SevenNet-l3i5 (machine-learned potential) predicts that SnHfGa2Cu2O8 (Imm2) has a V/N of 12 Å^3/atom.
MACE-MPA-0 (machine-learned potential) gives ordered Mg0.375Cd0.125Zn0.5S (Pm) a V/N of 22 Å^3/atom.
PET-OMAD-S (machine-learned potential) gives TlZr2C (P63/mmc) ((11-20) biaxial strain, ε = +1.5%) a V/N of 18 Å^3/atom.
DFT (PBEsol) gives TiFeLa2S6 (Fm-3m) an a-axis length of 9.081 Å, a density ρ of 5.090 g cm⁻³, a mean nearest-neighbour (NN) spacing of 2.417 Å, a shortest La–X distance (X in the first shell) of 3.211 Å and a longest La bond length in the first coordination shell of 3.211 Å.
WC gives ordered In0.5GaAl0.5O3 (R3) ((0001) biaxial strain, ε = -1%) a V/N of 10 Å^3/atom.
DFT (PBE) gives Nb2SiC (P4/mmm) a compression modulus of 196 GPa.
MACE-MPA-0 (machine-learned potential) predicts that cubic HfSrO3 (Pm-3m) has a V/N of 14 Å^3/atom.
HSE06 hybrid DFT gives K3LiCr2O8 (P-3m1) a calculated Eg^dir of 4.343 eV.
DFT (PBEsol) predicts that Al4VNbSc2Sb4 (C222) ((010) biaxial strain, ε = +1.6%) has a V/N of 19 Å^3/atom.
CHGNet 0.3.0 (machine-learned potential) gives B2 AlCo (at a pressure of 3 GPa) a V/N of 11 Å^3/atom.
DFT (PBE) gives MoW2Ta2 (I4mm) (+3% biaxial strain parallel to (001), zero out-of-plane strain) (remark: doubtful: the differences between the cells may be largely numerical noise or rounding) an electronic DOS in a window of about ±0.2 eV centered on the Fermi energy of 0.564 states/eV per atom.
RPBE predicts that Ti2Hf2C3N (R-3m) has an electronic DOS in a window of about ±0.2 eV centered on the Fermi energy of 0.148 states/eV per atom.